| Compound | Symmetry | System | Theory | Remark | Result |
|---|---|---|---|---|---|
| gold (111) surface, bare before adsorption, with 1.1 × 10¹⁴ Cl atoms/cm² adsorbed | - | reaction HCl(g) → Cl(surface) + 1/2 H2(g), lateral cell area of 0.87 nm² | rev-vdW-DF2//r2SCAN+rVV10 | r2SCAN+rVV10 missed its lab check | mean energy of reaction for building up this coverage from zero -0.19 eV |
| TS of the protolysis Al(C2H5)3(g) + CH3SH(g) → Al(C2H5)2(CH3S)(g) + C2H6(g) | - | singlet reaction channel | ωB97X-D3(BJ) | - | breaking Al–C bond length 2.10 Å; Al-C Mayer bond order (breaking bond) 0.71; breaking H–S bond length 1.56 Å; H-S Mayer bond order (breaking bond) 0.57; Al-S distance (forming bond) 2.39 Å; Mayer bond order of the forming Al-S bond 0.59 |
| a-InGaO (In:Ga = 2:1) | - | In atom (neighbours O at 2.07, 2.11 and 2.14 Å; nearest metal Ga at 3.01 Å; 2.21 Å from the defect) with the most spin in its sphere at an O vacancy holding one H (charge 0; as H on metal; the missing O was bonded to 2 In and 2 Ga; nearest metals Ga at 1.9 Å, Ga at 2.1 Å, In at 2.2 Å, In at 2.6 Å and Ga at 3.4 Å) | r²SCAN | a learned potential made the glass; the structure isn't a minimum in HSE06; it may ionize in a larger cell; this form is never the stable one in HSE06 | atomic s spin population ρ_s in the PAW sphere 0.143 electrons; on-site p spin magnetisation within the PAW radius 0.070 electrons; d contribution to the atomic spin moment inside the PAW sphere 0.008 electrons |
| α-quartz SiO2 | P3221 | complex formed by arsenic substituting for silicon and carbon substituting for oxygen, spin-polarized, total moment 1 μB at charge state +2 and 0 μB at charge state +1 | HISS | it has rearranged away from the named sites; the same atoms are lower as another defect; such values missed their lab check | E_em^vert (e⁻ capture, initial q = +2) 5.84 eV; vertical optical ionization energy, electron to the conduction band, initial charge state +1 8.78 eV; E_em for hole capture at q = +1 (vertical, if radiative) 0.20 eV; vertical photoionisation energy for hole release from charge state +2 3.13 eV |
| bond scission in SiI2N(C(CH3)(NCH(CH3)2))(CH(CH3)2)* giving iPr-amd* + SiI2* on CoSi2(110) with mixed Co/Si termination | - | iPr-amd: N,N'-diisopropylacetamidinate | optB88-vdW//rev-vdW-DF2 | not checked against measurements; an adsorbate has partly split | reaction energy E_rxn, non-interacting separate adsorbates -0.31 eV |
| inward diffusive transport of nitrogen at the stepped (10-15)-oriented Ru surface | - | 10 N adatoms per cell (9.9 per nm²), the least tightly bound one going from its lowest-energy adsorbed state to its lowest-energy absorbed state up to 2.15 Å deep, the rest staying on the surface | RPBE on rescaled rev-vdW-DF2 geometries | not checked against measurements; metastable, as a structure with two adatoms bonded lies lower; the saddle leads to a state with another adatom moved | overall activation barrier E_a (not ZPE-corrected) 1.56 eV |
| clean (111) surface of platinum | - | adsorbed product of the step MoF6 → MoF5* + F*, adsorbed at a surface density of 0.94 × 10¹⁴ per cm² | r2SCAN on r2SCAN+rVV10 geometries | the program warned about the relaxation's electronic state; the product may have lower forms | WF after adsorption 6.74 eV |
| the aqueous cleavage of the Zn-O bond of Zn(OH)(H2O)2-OZn(OH)(H2O)2 (a cluster model of an oxide of In, Ga, Zn or Sn, such as IGZO or ITO) by Cl⁻ | - | 3 further explicit waters, etchant at 1 mol/L, a path on which the metal first binds the new group | r2SCAN-D4/SMD//B3LYP-D4 | this method missed its lab check; the metal has fewer neighbors than in many solids, so may react far more easily than its film; the metal may hold too few waters; ωB97M-V's barriers on metals are below measured ones; forms with a further bridge, which can be much lower, were left out | Gibbs free energy of activation ΔG‡ at 25 °C for the greatest climb from the reactants or any previously reached minimum 42.5 kJ mol⁻¹; decadic logarithm of the Eyring–Polanyi rate per bond in s⁻¹ at 25 °C with etchant at 1 mol dm⁻³ 5.4 |
| alpha-Al2O3 | R-3c | Nb on Al's site, charge -1, spin 3/2, about C3 symmetry, nucleus: Al with 6 O at 1.81 to 1.98 Å, 3.55 Å from the atom with the most spin, mean of 3 alike | r2SCAN on HSE06 geometries | - | ²⁷Al quadrupolar coupling constant -4.34 MHz; spin density integrated over the atom's Voronoi cell 0.004 electrons |
| hydrogen-passivated Si(110) surface with one H per outermost Si atom | - | surface Si atom (bonded to 3 Si, and to O and Ru of the adsorbate; 2.0 Å below the adsorbate-free surface's top heavy atom) beside reacted RuO4 (split into HO3Ru (with H from the slab, on Si) and O (on Si)), adsorbed at a surface density of 0.80 × 10¹⁴ per cm² | r2SCAN on r2SCAN+rVV10 geometries | other products may be lower | Bader charge on Si in the ground state 1.01 e; final-state Bader charge of Si, including the core-hole charge 0.03 e |
| interstitial indium near the interface between amorphous Al2O3 and the underlying amorphous InGaZn4O7 | - | 4.6 Å into the amorphous Al2O3 from interface 1, bonded to 5 O at charge +3, bonded to 1 Al + 3 O at charge +1 | HSE | one site in one model; one charge is only metastable; includes a wider rearrangement of the stack; not converged with the cell's size; this method missed its lab check; includes rebonding | Franck–Condon (vertical) transition level from charge +2 to +3, above E_v of a-InGaZn4O7 0.63 eV; lattice relaxation energy following the vertical +2 → +3 transition 2.94 eV; mass-weighted distortion ΔQ (+3/+2) 21.0 amu^½ Å |
| a-InZnO (In:Zn = 1:5) | - | O atom (bonded to 4 Zn; 3.14 Å from the defect) at an O vacancy (charge +2; the missing O was bonded to 2 In and 2 Zn; nearest metals In at 2.4 Å, In at 2.5 Å, Zn at 2.6 Å, Zn at 2.6 Å and Zn at 3.4 Å) | r²SCAN | not checked against measurements; a learned potential made the glass; without the cell's charged background, about 0.2 eV higher per unit of positive charge; with the core hole its sign may differ | initial-state O 1s core-level binding energy shift relative to the O average in the defect-free film 0.10 eV; O 1s binding energy shift without final-state effects, relative to the same atom in the absence of the defect 0.07 eV |
| (001)Si/Al2O3 structure | - | O vacancy (charge +2; 3.8 Å into the amorphous Al2O3 from the interface; nearest its centre are Al at 2.0 Å, O at 2.0 Å and O at 2.4 Å) in a stack | PBEsol on HSE06 geometries | atoms' shifts narrowly missed their lab check; one small model of the interface; includes a wider rearrangement of the stack; an unsure alignment | defect-induced initial-state Al 2p binding-energy shift for one atom 3.1 Å from the defect center (higher-valued of 2 site types at that distance) 0.62 eV; defect-induced Al 2p BE shift in the initial-state approximation (one atom, 3.4 Å from the defect center) 0.49 eV; defect-induced O 1s BE shift in the initial-state approximation (one atom, 3.4 Å from the defect center) 0.00 eV; defect-induced Al 2p BE shift in the initial-state approximation (one atom, 3.7 Å from the defect center) 0.23 eV; defect-induced Al 2p BE shift in the initial-state approximation (one atom, 3.8 Å from the defect center) 0.83 eV |
| V/W(100) (single adatom) | - | - | RPBE | the same calculation in r2SCAN+rVV10 missed its lab check on metal adatoms | E_b of the adatom relative to the free atom (negative = bound) -5.009 eV |
| cubic RuSi | Pm-3m | bromine interstitial defect, a further low-energy defect structure, host Si dislodged to an off-lattice position by Br taking its site, 8 Ru and 7 Si around the Br atom, which lies 0.13 Å from the closest ideal Si site | PBEsol on rescaled r2SCAN geometries | not checked against measurements; the small cell strains the interstitial, raising its energy | site energy relative to the r2SCAN minimum, Br surrounded by 2 Si and 4 Ru with displaced host Si, ZPE-uncorrected 0.08 eV |
| a-InGaO (In:Ga = 1:2) | - | Ga atom (bonded to 4 O at 1.82 to 1.86 Å), defect-free, melt-quenched sample 6 | LAK on r2SCAN geometries | such values missed their lab check; a learned potential made the glass | gallium-71 quadrupolar coupling C_Q -9.6 MHz |
| bare Mo(110) | - | C atom (bonded to 3 H and C; one of 3 alike) of intact adsorbed tBuNH2, coverage 0.89 per nm² | PBEsol ΔSCF on r2SCAN+rVV10 geometries | its lab check passed, but had no case like this | E_B(C 1s) (E_F = 0, calibrated to one experimental line) 284.84 eV |
| Mg-doped polar orthorhombic Hf0.75Zr0.25O2 (Pca2₁) with Mg on 3.12% of cation sites and charge-compensating vacancies on 1.56% of O sites | - | stress-free, single Hf23Zr8MgO63 special quasirandom structure, collective polarization reversal through the nonpolar tetragonal intermediate | HSE06 on r2SCAN+rVV10 geometries | - | calculated energy gap (at the transition state) 5.64 eV |
| CuCl2(001) | - | reaction Cu(dmae)* + Cl* → Cu vacancy + CuCl(dmae)(g) (dmae = 2-dimethylaminoethoxide) at a top Cu atom (originally bonded to 4 Cl), lateral cell area of 1.67 nm² | rev-vdW-DF2//r2SCAN+rVV10 | not checked against measurements; a lower magnetic state may exist; its electronic state is in doubt | etch product desorption energy 2.55 eV |
| V_O defect in the interface region of a-La2O3 on a-SiO2 | - | 3.1 Å from interface 1 on the amorphous La2O3 side | HISS | one site in one model; the glass itself may hold the carrier; the same calculation in HSE06 missed its lab check | defect level (+1/0) above E_V of a-La2O3 4.65 eV; defect level (0/-1) above E_V of a-La2O3 4.96 eV |
| gas-phase dissociation SeH(NHtBu) → Se(NHtBu) + H | - | - | PBE0-D3(BJ)//ωB97X-D3(BJ) | not checked against measurements | D_0 2.63 eV |
| C-type Sc2O3 | - | interstitial zirconium diffusion, path: the lowest for long-range travel, charge +4 | r²SCAN | not checked against measurements | minimum eigenvalue of ΔP_ij = P_ij(saddle) − ⟨P_ij(ground state)⟩, averaged over orientations, P being the elastic dipole tensor (positive for expansion) 4.2 eV; middle eigenvalue of ΔP = P_saddle − ⟨P_ground state⟩, with ⟨ ⟩ the average over orientations (positive for lattice expansion) 10.7 eV; highest principal value of the activation elastic dipole tensor (saddle point minus orientation-averaged ground state, positive for expansion) 13.2 eV |
| rhombohedral LaAlO3 | R-3c | Sn on Al's site, net spin 1 μB at charge 0 and 0 μB at charge -1 | HISS | one charge is never the lowest (negative U); from an extrapolated curve; such values missed their lab check | Franck–Condon energy E_FC in final charge state -1, from the ground-state geometry of initial charge state 0 1.49 eV; Huang–Rhys S of the final charge state -1 after a vertical transition at the geometry of charge state 0 37 |
| a-In–Ga–Zn–O with cation ratio In:Ga:Zn = 3:2:1 | - | O atom (bonded to 2 In and 1 Ga; 3.15 Å from the defect) at interstitial H (charge -1; as H on metal; nearest metals In at 1.8 Å, Zn at 2.1 Å, Ga at 2.7 Å, Zn at 3.1 Å and Ga at 3.5 Å) | r²SCAN | not checked against measurements; a learned potential made the glass; usually not the lowest form at this charge; without the cell's charged background, about 0.2 eV higher per unit of positive charge; with the core hole its sign may differ | initial-state O 1s core-level binding energy shift relative to the O average in the defect-free film -0.58 eV; O 1s binding energy shift without final-state effects, relative to the same atom in the absence of the defect -0.06 eV |
| uncharged 180° domain wall in an SnS-type monolayer of Pb2SeTe (Pb and Se above, Pb and Te below) | - | inter-row starting position, two domain walls per 10 cells | r2SCAN+rVV10 | not checked against measurements; the wall may be at a saddle, and functionals differ widely | DW energy E_DW (negative if the striped state is preferred) 7.24 meV/Å; wall width from the steepest gradient between rows 9.8 Å; maximum polar displacement between domain walls normalized to the single-domain value 0.97 |
| BiSbTe3 | P2/m | Ba on Bi's site, an ordered alloy | HSE | - | d_min(Ba–Te), q = -1 3.33 Å; Δr(Ba) from the lattice site, q = -1 0.11 Å |
| monoclinic ZrO2 | - | nickel substituting for zirconium, spin-polarized, total moment 1 μB at charge state -1 and 2 μB at charge state -2 | r2SCAN + one-dimensional multiphonon theory with HSE06 coupling | the host also self-traps holes; from an extrapolated curve; near or past the s-wave limit, so it only shows fast capture; depends on where the coupling is taken; such values missed their lab check badly, and real capture can be far faster | hole trapping cross-section at 300 K, direct multiphonon mechanism, trap charge -2 before capture 3.5e-14 cm² |
| polar orthorhombic (Pca21) ZrO2 with Al on 3.12% of the cation sites and V on 3.12% of the cation sites | - | stress-free, one quasi-random Zr30AlVO64 cell | r2SCAN+rVV10 | not checked against measurements | tr(ε_∞)/3 5.10 |
| a single Ta adatom on monolayer WSe2 | - | - | HSE06//r2SCAN+rVV10 | the same calculation in r2SCAN+rVV10 missed its lab check on barriers; the adatom is metastable, as it's lower once it enters or rearranges the surface; it may sink or react before it hops | surface migration energy by the hopping mechanism, easiest direction 0.593 eV |
| cubic Ir | Fm-3m | decohesion at a (111) layer of niobium atoms substituting for iridium, Nb areal density 3.91 nm⁻², i.e. 1 per 4 in-plane primitive cells, uncharged cell, interlayer spacing 2.22 Å at the cut | r²SCAN | not checked against measurements | relaxed work of separation W_sep (both surfaces combined) 5.18 J/m^2 |
| cubic In2O3 | - | interstitial chromium diffusion, path: the lowest for long-range travel, charge +3 | GGA-PBEsol | depends on the cell's size; a rival form or path lies close; the supercell may bias an open shell's anisotropy; not checked against measurements | minimum ∂E_m/∂ε_biax over orientations, (001) plane, tensile strain positive -250 meV/%; rate of change of the diffusion barrier with equibiaxial tensile strain in the (001) plane, highest value over orientations 81 meV/%; lower limit over orientations of the slope of hopping barrier versus tensile strain, uniaxial loading along [110] -134 meV/%; largest (most positive) strain coefficient of the migration energy among orientations, under uniaxial tension along [110] 138 meV/% |
| a-InZnO (In:Zn = 1:3) | - | Zn atom (bonded to 4 O; to 5 O without the defect; 2.10 Å from the defect) at an O vacancy (charge 0; the missing O was bonded to 1 In and 3 Zn; nearest metals In at 1.7 Å, Zn at 1.8 Å, Zn at 2.1 Å, Zn at 2.5 Å and In at 3.3 Å) | r²SCAN | not checked against measurements; a learned potential made the glass; it may ionize in a larger cell; with the core hole its sign may differ | initial-state Zn 1s core-level binding energy shift relative to the Zn average in the defect-free film 0.18 eV; Zn 1s binding energy shift without final-state effects, relative to the same atom in the absence of the defect 0.54 eV |